Computed values

[PET-MAD-S 1.6 (machine-learned potential)] K3BrCl2F6 [C2/m, monoclinic]: transverse sound velocity vt of the polycrystalline aggregate = 1.375 km s⁻¹, elastic-constant Debye temperature TD = 164.9 K